First-principles data

## orthorhombic NaLiS3 (Cmc2_1)
PBE results
hole mass (harmonic mean over directions): 1.385 m_e

## trigonal Sn3Ge5 (P3m1), thallium dopant on a tin site (TlSn) (site 1 of 3), substitution level 1/12
PBE+D3(BJ) results
substitution energy: 0.88 eV